Relaxed structures from a DFT study of S on C's site next to S on C's site in SiC (P63mc); 4H polytype

They can include metastable forms, forms that only their symmetry keeps from distorting, and reference structures, such as a clean host or a free molecule. Many lattices were held, and may come from another functional. Learned potentials proposed many of the starting structures, and made any amorphous part.

A supercell with the defect (46 C, 2 S and 48 Si atoms, charge +1, net moment 1 μB), relaxed in r2SCAN:
96
Lattice="9.2337 5.3311 0 -9.2337 5.3311 0 0 5.3311 10.0772" pbc="T T T"
Si 4.616 2.67 0.005
Si -6.149 5.335 0.006
Si 3.072 5.334 0.006
Si 1.54 8.002 0.006
C -3.198 5.362 1.807
C 0.12 5.363 1.801
S -1.546 2.731 1.904
C 1.574 2.665 1.889
C -6.167 5.334 1.894
C 3.085 5.334 1.895
C 6.137 5.309 1.886
C -4.609 7.999 1.891
C 1.529 8.003 1.895
C 4.575 7.995 1.888
C -1.54 8.051 1.855
C 0.016 10.644 1.887
Si -4.644 4.442 2.503
Si 1.563 4.443 2.504
Si 4.605 4.419 2.522
Si -1.537 5.159 2.485
Si -6.119 7.099 2.522
Si -3.041 7.121 2.529
Si -0.037 7.12 2.526
Si 3.039 7.1 2.525
Si -1.54 9.783 2.51
Si 1.552 9.753 2.523
Si 0.212 1.658 2.594
Si 5.936 6.984 2.591
S -1.533 4.377 4.446
C 1.576 4.436 4.407
C -6.156 7.104 4.416
C -3.105 7.134 4.427
C 0.029 7.138 4.425
C 3.078 7.102 4.417
C 6.087 7.058 4.423
C -4.613 9.76 4.416
C -1.538 9.753 4.404
C 1.538 9.764 4.418
C 4.582 9.765 4.406
C 0.066 12.392 4.427
Si 3.113 5.336 5.045
Si -1.539 7.989 5.037
Si 3.044 10.668 5.044
Si -3.304 5.452 5.132
Si 0.231 5.457 5.132
Si -7.672 7.997 5.059
Si -4.644 8.011 5.051
Si 1.566 8.014 5.051
Si 4.592 7.996 5.059
Si -3.07 10.623 5.066
Si -0.008 10.623 5.068
Si 7.691 7.554 5.199
C -4.635 7.994 6.932
C -1.54 7.993 6.926
C 1.556 7.996 6.933
C 4.613 8 6.929
C -3.094 10.649 6.939
C -6.155 10.663 6.927
C 0.016 10.65 6.942
C 3.077 10.663 6.927
C 1.541 13.332 6.929
C 0.027 5.337 6.953
C 6.13 10.666 6.953
C -1.538 13.324 6.987
Si -1.54 6.205 7.531
Si -3.105 8.885 7.534
Si 0.024 8.886 7.533
Si 1.566 6.234 7.583
Si -6.159 8.896 7.57
Si 3.08 8.895 7.57
Si 6.143 8.881 7.57
Si -1.54 11.523 7.555
Si -4.626 11.552 7.555
Si 1.545 11.553 7.555
Si 4.588 11.564 7.583
Si 0.012 14.214 7.57
C -1.54 6.195 9.424
C -3.098 8.887 9.422
C 0.018 8.886 9.422
C 6.146 8.889 9.448
C -4.632 11.566 9.434
C 1.554 11.568 9.434
C 0.009 14.22 9.45
C 1.544 6.226 9.465
C -6.159 8.895 9.458
C 3.079 8.894 9.459
C -1.54 11.546 9.457
C 4.61 11.557 9.465
Si -1.54 7.993 9.807
Si -3.105 10.671 10.031
Si 0.027 10.673 10.029
Si 1.553 7.998 10.072
Si -9.222 10.654 10.072
Si 6.144 10.653 10.071
Si -1.538 13.343 10.062
Si 4.603 13.33 10.072

A supercell with the defect (46 C, 2 S and 48 Si atoms, charge +1, net moment 1 μB), relaxed in HSE06:
96
Lattice="9.2337 5.3311 0 -9.2337 5.3311 0 0 5.3311 10.0772" pbc="T T T"
Si 4.615 2.67 0.004
Si -6.149 5.335 0.005
Si 3.072 5.334 0.006
Si 1.54 8.002 0.004
C -3.197 5.364 1.81
C 0.12 5.366 1.803
S -1.546 2.731 1.905
C 1.573 2.664 1.89
C -6.167 5.334 1.894
C 3.084 5.334 1.895
C 6.136 5.307 1.886
C -4.611 8 1.89
C -1.54 8.05 1.856
C 1.532 8.005 1.894
C 4.576 7.994 1.889
C 0.017 10.643 1.887
Si -4.644 4.442 2.505
Si 1.562 4.443 2.506
Si 4.603 4.418 2.521
Si -1.537 5.174 2.492
Si -6.12 7.099 2.522
Si -3.047 7.125 2.528
Si -0.031 7.125 2.525
Si 3.039 7.1 2.524
Si -1.54 9.783 2.512
Si 1.554 9.753 2.522
Si 0.21 1.657 2.595
Si 5.938 6.982 2.591
S -1.532 4.386 4.449
C 1.575 4.433 4.407
C -6.157 7.102 4.415
C -3.106 7.136 4.425
C 0.03 7.141 4.423
C 3.08 7.1 4.417
C 6.091 7.054 4.427
C -4.616 9.757 4.415
C -1.538 9.756 4.407
C 1.541 9.763 4.417
C 4.583 9.762 4.406
C 0.061 12.389 4.431
Si 3.111 5.335 5.045
Si -1.538 7.989 5.035
Si 3.047 10.668 5.045
Si -3.31 5.456 5.134
Si 0.239 5.464 5.134
Si -7.673 7.995 5.059
Si -4.646 8.009 5.051
Si 1.569 8.013 5.052
Si 4.593 7.993 5.059
Si -3.077 10.617 5.065
Si -0.001 10.618 5.066
Si 7.69 7.577 5.187
C -4.635 7.994 6.932
C -1.54 7.992 6.927
C 1.556 7.996 6.933
C 4.612 7.999 6.93
C -6.154 10.662 6.927
C -3.09 10.65 6.938
C 0.013 10.651 6.94
C 3.077 10.662 6.927
C 1.542 13.331 6.93
C 0.027 5.336 6.954
C 6.13 10.664 6.954
C -1.538 13.317 6.982
Si -1.541 6.203 7.531
Si -3.105 8.885 7.533
Si 0.024 8.886 7.533
Si 1.566 6.233 7.582
Si -6.159 8.896 7.57
Si 3.079 8.895 7.57
Si 6.144 8.88 7.568
Si -1.54 11.521 7.562
Si -4.625 11.55 7.554
Si 1.545 11.552 7.554
Si 4.588 11.563 7.582
Si 0.011 14.213 7.569
C -1.54 6.194 9.423
C -3.098 8.888 9.422
C 0.018 8.887 9.423
C 6.146 8.888 9.447
C -4.632 11.566 9.434
C 1.553 11.568 9.434
C 0.008 14.22 9.449
C 1.544 6.226 9.464
C -6.159 8.895 9.458
C 3.079 8.894 9.459
C -1.541 11.546 9.46
C 4.609 11.557 9.464
Si -1.54 7.993 9.805
Si -3.106 10.671 10.032
Si 0.028 10.673 10.03
Si 1.552 7.998 10.072
Si -9.222 10.654 10.071
Si 6.144 10.653 10.07
Si -1.539 13.343 10.063
Si 4.603 13.33 10.072

A supercell with the defect (46 C, 2 S and 48 Si atoms, charge +1, net moment 1 μB), relaxed in PBEsol:
96
Lattice="9.2337 5.3311 0 -9.2337 5.3311 0 0 5.3311 10.0772" pbc="T T T"
Si 4.613 2.673 0.001
Si -6.149 5.335 0.004
Si 3.072 5.334 0.006
Si 1.54 8.005 0.002
C -3.199 5.373 1.816
C 0.122 5.375 1.809
S -1.552 2.74 1.915
C 1.572 2.667 1.89
C -6.168 5.336 1.892
C 3.084 5.336 1.894
C 6.14 5.302 1.884
C -4.616 8.002 1.888
C -1.54 8.03 1.869
C 1.533 8.009 1.892
C 4.573 7.997 1.888
C 0.01 10.641 1.886
Si -4.649 4.44 2.504
Si 1.566 4.442 2.505
Si 4.603 4.423 2.52
Si -1.535 5.084 2.45
Si -6.125 7.097 2.522
Si -3.064 7.13 2.525
Si -0.016 7.129 2.521
Si 3.042 7.099 2.526
Si -1.541 9.778 2.512
Si 1.554 9.761 2.522
Si 0.219 1.652 2.603
Si 5.922 6.971 2.597
C 1.58 4.427 4.403
C -6.158 7.101 4.412
C -3.099 7.135 4.418
C 0.026 7.144 4.414
C 3.08 7.099 4.415
C 6.097 7.054 4.435
C -4.616 9.755 4.414
C -1.537 9.76 4.41
C 1.543 9.763 4.416
C 4.582 9.756 4.402
C 0.053 12.39 4.441
S -1.525 4.409 4.453
Si 3.11 5.336 5.048
Si -1.537 7.989 5.036
Si 3.05 10.669 5.046
Si -3.326 5.464 5.141
Si 0.264 5.478 5.143
Si -7.671 7.995 5.062
Si -4.645 8.004 5.051
Si 1.568 8.01 5.052
Si 4.591 7.992 5.062
Si -3.084 10.611 5.063
Si 0.006 10.612 5.066
Si 7.688 7.626 5.169
C -4.633 7.993 6.931
C -1.54 7.991 6.927
C 1.555 7.995 6.933
C 4.611 7.999 6.931
C -6.153 10.66 6.928
C -3.086 10.652 6.935
C 0.009 10.653 6.939
C 3.076 10.66 6.927
C 1.543 13.332 6.931
C 0.024 5.332 6.959
C 6.133 10.66 6.959
C -1.538 13.309 6.976
Si -1.541 6.201 7.533
Si -3.105 8.885 7.533
Si 0.023 8.886 7.533
Si 1.566 6.231 7.581
Si -6.157 8.896 7.571
Si 3.077 8.896 7.571
Si 6.143 8.878 7.569
Si -1.54 11.518 7.574
Si -4.626 11.55 7.552
Si 1.545 11.553 7.552
Si 4.588 11.561 7.581
Si 0.01 14.211 7.57
C -1.54 6.197 9.428
C -3.102 8.892 9.423
C 0.021 8.891 9.425
C 6.148 8.886 9.449
C -4.632 11.569 9.433
C 1.555 11.572 9.433
C 1.543 6.227 9.465
C -6.159 8.896 9.457
C 3.079 8.895 9.459
C -1.541 11.547 9.464
C 4.61 11.558 9.465
C 0.005 14.219 9.45
Si -1.541 7.998 9.798
Si -3.109 10.671 10.031
Si 0.033 10.674 10.028
Si 1.553 8 10.072
Si -9.225 10.654 10.072
Si 6.146 10.652 10.071
Si -1.538 13.343 10.067
Si 4.603 13.332 10.072

A supercell with the defect (46 C, 2 S and 48 Si atoms, charge +1, net moment 1 μB), relaxed in RPBE:
96
Lattice="9.2337 5.3311 0 -9.2337 5.3311 0 0 5.3311 10.0772" pbc="T T T"
Si 4.614 2.671 0.003
Si -6.149 5.335 0.004
Si 3.072 5.334 0.005
Si 1.54 8.003 0.004
C -3.202 5.366 1.812
C 0.124 5.368 1.804
S -1.549 2.744 1.913
C 1.573 2.666 1.889
C -6.169 5.334 1.893
C 3.085 5.335 1.894
C 6.14 5.305 1.884
C -4.612 8.001 1.889
C -1.54 8.039 1.862
C 1.531 8.006 1.894
C 4.574 7.996 1.887
C 0.011 10.642 1.886
Si -4.649 4.44 2.504
Si 1.566 4.441 2.505
Si 4.604 4.422 2.521
Si -1.536 5.123 2.469
Si -6.123 7.098 2.522
Si -3.054 7.126 2.526
Si -0.025 7.124 2.523
Si 3.041 7.099 2.525
Si -1.54 9.781 2.512
Si 1.553 9.758 2.523
Si 0.215 1.655 2.599
Si 5.929 6.977 2.594
C 1.578 4.428 4.403
C -6.158 7.101 4.413
C -3.101 7.136 4.42
C 0.026 7.143 4.417
C 3.08 7.099 4.415
C 6.095 7.056 4.432
C -4.616 9.757 4.415
C -1.538 9.759 4.408
C 1.542 9.763 4.416
C 4.582 9.757 4.402
C 0.056 12.391 4.437
S -1.528 4.398 4.455
Si 3.109 5.336 5.047
Si -1.538 7.989 5.036
Si 3.05 10.669 5.046
Si -3.322 5.462 5.139
Si 0.256 5.473 5.141
Si -7.671 7.995 5.061
Si -4.646 8.005 5.051
Si 1.568 8.01 5.052
Si 4.591 7.993 5.061
Si -3.081 10.614 5.063
Si 0.003 10.615 5.066
Si 7.689 7.609 5.177
C -4.634 7.993 6.932
C -1.54 7.991 6.927
C 1.556 7.996 6.933
C 4.611 7.999 6.931
C -6.153 10.66 6.928
C -3.088 10.652 6.936
C 0.01 10.653 6.94
C 3.077 10.66 6.927
C 1.542 13.332 6.93
C 0.024 5.333 6.959
C 6.133 10.661 6.959
C -1.538 13.313 6.98
Si -1.541 6.202 7.533
Si -3.105 8.884 7.533
Si 0.023 8.885 7.533
Si 1.566 6.231 7.58
Si -6.158 8.896 7.571
Si 3.078 8.895 7.571
Si 6.143 8.879 7.57
Si -1.54 11.519 7.569
Si -4.626 11.55 7.553
Si 1.545 11.552 7.553
Si 4.589 11.562 7.581
Si 0.011 14.211 7.57
C -1.54 6.195 9.428
C -3.101 8.891 9.423
C 0.021 8.889 9.424
C 6.147 8.886 9.448
C -4.632 11.569 9.433
C 1.555 11.571 9.432
C 0.007 14.219 9.45
C 1.543 6.226 9.464
C -6.159 8.896 9.457
C 3.08 8.895 9.459
C -1.541 11.546 9.462
C 4.61 11.557 9.465
Si -1.541 7.996 9.801
Si -3.108 10.671 10.03
Si 0.031 10.673 10.027
Si 1.553 7.999 10.071
Si -9.224 10.654 10.071
Si 6.145 10.653 10.07
Si -1.538 13.343 10.065
Si 4.603 13.331 10.071
